Task: estimate the PBEsol result for Al substituting for Co at the Σ9 (221)[1-10] symmetric tilt grain boundary in fluorite CoSi2 (area per solute atom of 1.27 nm²) (remark: not checked against measurements).
Answer: impurity segregation energy at the most favourable site with respect to a substitutional lattice site in bulk CoSi2 (negative = exothermic) -0.87 eV